Formula & Space group & System & Functional & Calculated E$_{g}$ [eV] \\
\hline
Nb$_{5}$C$_{2}$ & C2/c & (110) surface, 10.0 Å film & vdW-DF-cx & 0.00 \\
ZrTiWTe$_{6}$ & P312 & - & HSE06 & 0.00 \\
MgTi$_{4}$Rh$_{5}$ & P4/mmm & - & HSE06 & 0.00 \\
ordered Hf$_{1.5}$Zr$_{1.5}$ZnO & Cm & - & HSE06 & 0.00 \\
YLuBiSbO$_{8}$ & C2 & - & LDA & 1.31 \\
MgHg$_{2}$SSe$_{2}$ & Cmc2$_{1}$ & (010) surface, 10.9 Å film & HSE06 & 1.83 \\
Bi2InS4I & C2/m & - & HISS+SOC & 1.72 \\
Mg$_{2}$ZrRh & I4/mmm & (100) surface, 6.4 Å film & PBEsol & 0.00 \\